Simulation summary

- Nb3S4 [P63/m], Fe substituting for Nb, 1 in 12: DFT (r2SCAN) unit-cell parameter a 9.631 Å, lattice parameter c 3.398 Å, mean dopant–neighbour distance over the 8 closest atoms 2.601 Å, relative change in mean atomic volume 0.057 %
- Fe-Co-Ni compound FeCoNi₃ [I4mm]: DFT (LDA) calculated electronic band gap 0.00 eV